First-principles data

With r2SCAN+rVV10, we obtain for MeOH adsorbed on bare amorphous Al2O3 (intact molecule, surface coverage 0.90 nm^-2) (remark: one small patch, and a learned potential made the glass; at best metastable, as a reacted form is lower in r2SCAN+rVV10) a net atoms-in-molecules (Bader) charge on the adsorbate of 0.00 e and a vacuum level shift upon adsorption of -0.95 eV. With DFT (r2SCAN), we obtain for a Ga atom (bonded to 4 O at 1.83 to 1.88 Å) in amorphous In-Ga-Zn-O (In:Ga:Zn = 2:1:3) (undefected host, quenched structure no. 3) (remark: such values missed their lab check; a learned potential made the glass) a ⁷¹Ga quadrupole coupling constant (C_Q) of 12.6 MHz and a η (EFG) of 0.45. Calculations on OH adsorbed on hydroxylated monoclinic ZrO2(001), with 7.5 bridging OH per nm² (intact molecule, surface coverage 0.93 nm^-2) with r2SCAN+rVV10 yield a net atoms-in-molecules (Bader) charge on the adsorbate of -0.40 e, a vacuum level shift upon adsorption of -0.11 eV and a modulus of the adsorbate's Hirshfeld-projected spin magnetic moment of 0.44 μ_B. With r2SCAN ΔSCF, we obtain for a Zn atom (with a share of the trapped electrons; neighbours O at 1.98, 1.98 and 2.00 Å; nearest metal In at 2.82 Å; 3.89 Å from the defect) at interstitial H (charge -1; as a hydroxyl; nearest metals Zn at 2.4 Å, Zn at 2.7 Å, Zn at 2.7 Å, In at 2.8 Å and In at 2.9 Å) in a-InZnO (In:Zn = 1:3) (remark: not checked against measurements; a learned potential made the glass; it may ionize in a larger cell; metals trap two of the electrons, and in HSE06 such forms are almost never as stable as charge +1; includes a lasting rearrangement of the glass; without the cell's charged background, about 0.2 eV higher per unit of positive charge) a Zn 2p core-level binding energy shift relative to the Zn average in the defect-free film of -0.22 eV. Calculations on the ligand transfer Cl* + CH3COOH → CH3COO* + HCl, which hands CH3COO to a top Mg atom (originally bonded to 5 Cl) on MgCl2(10-14) (1.56 nm² cell) with ωB97M-V//r2SCAN+rVV10 (remark: not checked against measurements) yield an adsorption energy of the reactant in the initial state, negative when bound of -1.13 eV, a reaction energy from the separated reactants to the separated products of 0.00 eV, a ΔE_rxn (separated reactants → adsorbed products, before desorption) of -0.40 eV, an energy of the desorbed gaseous product relative to its adsorbed state of 0.40 eV and an energy of reaction from isolated reactants to desorbed products, with the surface in its most stable structure found of -0.27 eV. With RPBE//rev-vdW-DF2, we obtain for SiHI₂/N(CH₃)₂-covered tetragonal MoSi₂(112) (Si-terminated, 4.0 N(CH₃)₂/nm²) (in-plane cell area 1.24 nm²) (remark: the same calculation in rev-vdW-DF2 missed its lab check on clean surfaces; the surface itself rearranges; an adsorbed state may be short-lived) a shift in adsorption energy vs. the clean surface (positive if weaker) of 2.18 eV. Calculations on N_O + F near the interface of amorphous Al₂O₃ on amorphous InGaZnO₄ (0.2 Å deep in a-InGaZnO₄, measured from interface 1) with TASK (remark: one site in one model; the glass itself may hold the carrier; includes a wider rearrangement of the stack; its depth differs with its charge; the same calculation in HSE06 missed its lab check) yield a (+4/-1) charge transition level above the VBM of amorphous InGaZnO₄ of 1.52 eV and a (+4/-2) charge transition level above the VBM of amorphous InGaZnO₄ of 1.51 eV. Calculations on a C atom (in C6H18N3Zr; bonded to 3 H and N; one of 6 alike) of the adsorbed product of the step Zr(NMe2)4 → Zr(NMe2)3* + NMe2* on bare (1̄11) surface of monoclinic HfO₂ (coverage 0.76 × 10¹⁴ cm⁻²) with HSE06 ΔSCF on r2SCAN+rVV10 geometries (remark: not checked against measurements; the product may have lower forms) yield a core-electron binding-energy shift, C 1s, relative to C bonded to 3 H and N in Zr(NMe2)4 gas, averaged over 8 such sites of -0.11 eV. Calculations on a C atom (in C4F5; bonded to 2 C and F) of reacted hexafluorobutadiene (split into C4F5 (on Si) and F (on Si)) on F/Si(100)-(2×1) (1 ML, one F per dimer atom) (coverage 0.85 × 10¹⁴ cm⁻²) with r2SCAN+rVV10 (remark: other products may be lower) yield a C-C bond length (min) of 1.33 Å, a maximum C–C bond length of 1.45 Å, a d(C–F) of 1.35 Å and a z − z(top heavy atom of the adsorbate-free surface) of 1.2 Å. With harmonic transition-state theory on optB88-vdW//rev-vdW-DF2, we obtain for Cl transfer from adsorbed SiClI to the Si/Ti-terminated C54-TiSi₂(131) surface (unit cell with a < b < c) to give SiI* and Cl* (remark: the same calculation in rev-vdW-DF2 missed its lab check on barriers; no saddle was found on the path) a log10(kf/s⁻¹) at 200 °C of 13.0, a log10(kf/s⁻¹) at 300 °C of 13.1, a log10(kf/s⁻¹) at 400 °C of 13.1 and a log10(k_rev/s⁻¹) at 300 °C, per site at unit coverages of 7.4. Calculations on the Σ = 5 (210) symmetric tilt boundary about [001] in fcc copper decorated with substitutional aluminum (uniaxial tensile strain along the GB normal at 0 K with fixed transverse dimensions, one aluminum atom per 0.14 nm² of GB, bicrystal of 30 sites, 3.6 Å wide at its narrowest, 12 Å between GBs, strain measured from the undoped bicrystal's length) with DFT (r2SCAN) (remark: not fully relaxed) yield a largest void radius at 24% strain (measured to the nearest nucleus) of 2.5 Å and a maximum lateral displacement between neighbouring atoms at 24% strain of 1.5 Å. With DFT (r2SCAN), we obtain for N-doped Si₃Ge (P-4m2, 1.56% of Ge sites substituted, 1.9×10²⁰ cm⁻³) (ordered alloy host, neutral dopants in a periodic supercell, lattice fixed at undoped r2SCAN values, Cs site, without spin-orbit coupling) (remark: not checked against measurements; another form is close in energy, and other methods may prefer it) a valence-band shift ΔEv relative to the undoped crystal, aligned at the host cores of -0.008 eV, a valence-band-edge spectral weight after doping of 94 %, a N contribution to the valence band maximum of 0.5 %, an energy of the minority-spin valence band edge relative to the majority-spin edge of -0.010 eV, an EC(doped) − EC(undoped) with the host cores aligned of -0.011 eV and an unfolded spectral weight of the conduction band minimum of 77 %. With DFT (r2SCAN), we obtain for the Al_Hf–N_O complex in HfZrO₄ (Pc, monoclinic) (polar orthorhombic phase, Hf and Zr in alternate (001) planes, charge +3, at a 3-fold site of O, C1 symmetry, atom: the defect's N, with 2 O and 1 Al as neighbours) an Einstein frequency along the stiffest axis (all other atoms fixed) of 946 1/cm, a second-highest vibrational wavenumber from the single-atom partial Hessian (all other atoms frozen) of 763 1/cm and a lowest principal Einstein frequency of the atom with the rest of the lattice held fixed of 414 1/cm. Calculations on c-SrTiO₃:Ce (Pm-3m) with Ce_Ti on 12.5% of Ti sites, 2.1×10²¹ cm⁻³ (periodic dopants in charge state q = 0, undoped lattice parameters from r2SCAN, w/o SOC) with DFT (r2SCAN) (remark: not checked against measurements) yield a computed EC − EV of the undoped host of 2.279 eV. With hybrid DFT (HSE06), we obtain for a germanium dangling bond with three oxygen neighbors close to the interface of nitrided GeO₂ with Ge(001) (5.1 Å into the amorphous GeO2 from interface 1, total charge 0, reaction: Ge• + HF → Ge-F + H) (remark: one path at one site in one model; the released atom ends up bonded, not free; an end point may not be fully relaxed; more than one step, with one saddle converged; the path dips below its end; not checked against measurements) an Ea,rev of 1.73 eV. Calculations on atomic H adsorbed on Al-terminated θ-CuAl2(001) precovered with 2.2 hfac per nm² (1.83 nm² cell, hfac: hexafluoroacetylacetonate) with rev-vdW-DF2 (remark: this method missed its lab check on clean surfaces; the layer rearranges into a lower form than its reference; the search may have missed a lower arrangement of the layer; the clean surface's cell may differ in width) yield a shift in adsorption energy vs. the clean surface (positive if weaker) of -0.08 eV. With r2SCAN-D4//ωB97X-D3(BJ), we obtain for the gas-phase ligand exchange Nb((CH3)3CN)(N(CH3)2)3 + SiH(CH3)3 → NbH((CH3)3CN)(N(CH3)2)2 + Si(CH3)3(N(CH3)2) (remark: not checked against measurements) a ΔH_rxn at 298 K of 36.9 kJ mol⁻¹. Calculations on a capacitor at V = 0 (film: wurtzite Al₀.₆₇Sc₀.₃₃N (0001), both electrodes: TiN (111) with Ti termination) (8 cation planes thick, ordered alloy with zigzag chains of the rarer cation, rock-salt TiN strained to fit the film, abrupt single-domain model, polarized from bottom to top, with one added N atom in the bottom electrode, one per 55 Å², neutral cell, planes counted from the interface that the polarization points away from) with r2SCAN+rVV10 (remark: not checked against measurements; the electrode is strained by up to 5.6%; an electrode reconstructed; the added atom left the layer that it was put in) yield a Fermi-level-referenced band shift from the defect at cation plane 1 of -0.01 eV, a Fermi-level-referenced band shift from the defect at cation plane 2 of 0.00 eV, a Fermi-level-referenced band shift from the defect at cation plane 3 of 0.00 eV, a Fermi-level-referenced band shift from the defect at cation plane 4 of 0.01 eV, a Fermi-level-referenced band shift from the defect at cation plane 5 of 0.01 eV and a Fermi-level-referenced band shift from the defect at cation plane 6 of 0.00 eV. With HSE06 + one-dimensional multiphonon theory, we obtain for the Ge_Si–P_Si complex in β-Si₃N₄ (total magnetization (μB): 1 for q = 0, 0 for q = -1, metastable minimum for q = -1) (remark: one charge is never the lowest (negative U); from an extrapolated curve; other routes probably dominate; such values missed their lab check badly, and real capture can be far faster) a hole capture cross section by direct multiphonon emission at 300 K for the defect in charge state -1 of 2.8e-23 cm², a hole capture cross section by direct multiphonon emission at 150 K for the defect in charge state -1 of 5.5e-24 cm², a hole capture cross section by direct multiphonon emission at 450 K for the defect in charge state -1 of 2.2e-22 cm², a direct multiphonon hole capture coefficient at 300 K for the defect in charge state -1 of 3.2e-16 cm³/s and an apparent activation energy Eσ for hole capture at charge -1, from the cross-section near 300 K of 0.11 eV. With r2SCAN ΔSCF, we obtain for a Ga atom (neighbours O at 1.84, 1.89 and 1.90 Å; H at 1.53 Å; nearest metal Zn at 2.83 Å; 1.53 Å from the defect) at an O vacancy holding one H (charge +1; as H on metal; the missing O was bonded to 3 Ga; nearest metals Ga at 1.7 Å, Ga at 2.7 Å, Ga at 2.8 Å, Ga at 3.1 Å and Ga at 3.4 Å) in amorphous Ga-Zn oxide (Ga:Zn = 5:1) (remark: not checked against measurements; a learned potential made the glass; without the cell's charged background, about 0.2 eV higher per unit of positive charge) a Ga 2p core-level binding energy shift relative to the Ga average in the defect-free film of -0.09 eV. With HSE06 ΔSCF on r2SCAN+rVV10 geometries, we obtain for an N atom (in Cl3H2NW; bonded to 2 H and W) of the adsorbed product of the step O-WCl4* + NH3 → O-WCl3(NH2)* + HCl (earlier: WCl5 binds at O-H and loses Cl as HCl) on α-cristobalite SiO₂(101) surface with 4.9 single silanol groups per nm² (coverage 0.61 × 10¹⁴ cm⁻²) (remark: its lab check passed, but had no case like this; the product may have lower forms) a N 1s core ionization energy (relative to the vacuum level of the surface with no adsorbate, calibrated using one experimental peak) of 404.46 eV. Calculations on an In atom (bonded to 5 O and 1 H; to 6 O without the defect; 2.26 Å from the defect) at an O vacancy holding one H (charge +1; as H on metal; the missing O was bonded to 2 In, 1 Ga and 1 Zn; nearest metals Ga at 1.9 Å, Zn at 2.1 Å, In at 2.3 Å, In at 2.7 Å and In at 3.2 Å) in amorphous In-Ga-Zn oxide (In:Ga:Zn = 3:2:1) with DFT (r2SCAN) (remark: such values missed their lab check, which had only other elements; a learned potential made the glass) yield a quadrupole coupling constant C_Q of ¹¹⁵In of 294 MHz and a η (EFG) of 0.17. Calculations on the scission by HF(aq) with HCl(aq) of the Si–N bond in the SiH(OH)₂-NHSiH₃ cluster model of SiN_x (3 extra explicit H2O, [preassociated etchant] = 1 M, associative mechanism) with ωB97M-V/SMD//B3LYP-D4 (remark: this method missed its lab check; ωB97M-V's Si-N barriers are far below those from measured etch rates) yield a free energy of activation ΔG_act (25 °C, max. rise from reactants or any prior minimum) of 22.2 kJ mol⁻¹ and a lg(k/s⁻¹) per bond from Eyring theory at 25 °C and c(preassociated etchant) = 1 mol/L of 8.9. Calculations on an F atom (bonded to C; one of 4 alike) of intact adsorbed hexafluoroacetylacetone (enol) on AlN(101̄0) (clean surface) (coverage 1.08 × 10¹⁴ cm⁻²) with r2SCAN ΔSCF on r2SCAN+rVV10 geometries (remark: not checked against measurements; at best metastable, as a reacted form is lower) yield a core-level F 1s binding-energy shift (relative to F bonded to C in gaseous Hhfac, a weighted mean over 5 such atoms) of -0.44 eV, an initial-state part of the F 1s shift (relative to F bonded to C in gaseous Hhfac, a weighted mean over 5 such atoms) of 0.55 eV and a final-state (screening) part of the F 1s shift (relative to F bonded to C in gaseous Hhfac, a weighted mean over 5 such atoms) of -0.99 eV. Calculations on decomposition of Si₃H₈* to SiH₃SiHSiH₃* + H* on Co/Si-terminated CoSi(100) preloaded with 1.9 (EtCp)/nm² (in-plane cell area 1.56 nm²) with r2SCAN+rVV10//rev-vdW-DF2 (remark: not checked against measurements; it may split as it lands; the slab's lower magnetic state isn't used) yield a ΔEr (each adsorbed species calculated separately) of -0.44 eV. Calculations on amorphous TeO₂ with one added Rh atom (net charge +1, Fermi energy at midgap, cell average over ground-state sites) with r2SCAN+rVV10 on r2SCAN geometries (remark: not checked against measurements; a learned potential made the glass) yield an E_sol (ref. bulk Rh) of 0.86 eV and a formation energy with μ_Rh set to the energy of an isolated Rh atom of -4.92 eV. With optB86b-vdW on r2SCAN geometries, we obtain for Cd migration by the vacancy mechanism in ScAl (Pm-3m) (on Al's site, paired with a vacancy of Al) (remark: not checked against measurements) a vacancy–solute binding energy, positive for attraction of 0.01 eV. Calculations on gaseous RuMeCl (name: chloro(methyl)ruthenium) with G0W0@ωB97X-D3(BJ)//ωB97X-D3(BJ) (remark: not checked against measurements; a ground state's spin is unsure) yield a binding energy of occupied level 13, counted from the highest, with levels of like energy grouped of 14.5 eV, a binding energy of occupied level 14, counted from the highest, with levels of like energy grouped of 22.0 eV and a binding energy of occupied level 15, counted from the highest, with levels of like energy grouped of 23.9 eV. With r2SCAN+rVV10, we obtain for the band of the C-H stretch of CH3 bonded to N (the 2nd highest in wavenumber of 3 such; one mode per cell) at the reacting site after the step Ti(NMe2)4 → Ti(NMe2)3* + NMe2* on Ru(0001) covered by a quarter monolayer of hcp-hollow O in a (2×2) structure (in-plane cell area of 1.0 nm²) (remark: the product may have lower forms) an average bond length for the stretching mode of 1.116 Å and a bond-parallel Cartesian force constant k∥ between the two bonded atoms of 23.7 eV/Å². With hybrid DFT (HSE06), we obtain for a single Ge vacancy in the near-interface region of Al₂O₃ on (001)-oriented Ge (0.6 Å into the Ge from interface 1, the upper (001) face of Ge against Al2O3, at a site bonded to 2 Ge + 2 O) (remark: one site in one model; one charge is only metastable; includes a wider rearrangement of the stack; the carrier is trapped on other atoms nearby; its rebonding leaves an atom further out short of a bond; not converged with the cell's size; this method missed its lab check; includes rebonding) a vertical CTL (-1 → 0) referenced to the Ge VBM of -0.12 eV, a relaxation energy after the vertical transition from charge -1 to 0 of 0.11 eV and a ΔQ between the relaxed geometries of charge states 0 and -1 of 2.9 amu^½ Å. Calculations on InP (F-43m) with N on 1.56% of the P sites (3.1×10²⁰ cm⁻³) (periodic array of neutral dopants, at the undoped r2SCAN+rVV10 lattice) with DFT (r2SCAN) (remark: not checked against measurements) yield an average linear lattice strain if the cell were allowed to relax of -0.241 %, a dopant lattice expansion coefficient β = (Δa/a)/N of -7.85 Å3 and a computed Eg(strained) − Eg(unstrained) for the dopant-induced lattice strain alone of 0.042 eV. With optB86b-vdW, we obtain for a bilayer of GaSe-type Ga2SSe (Se-Ga-Ga-S from the bottom) on ZrS2 in AbC BccB stacking (anion positions in capital letters, lowest plane first, strained to remove the lattice mismatch) (remark: not checked against measurements) an absolute VBM position (referenced to the vacuum above) of -6.238 eV and a conduction band minimum relative to the top vacuum level of -5.626 eV.